Calculated properties

Compound, Symmetry, Method, V/N [A^3/atom]
SnSi9, R3m, PET-MAD-S 1.6 (machine-learned potential), 21.5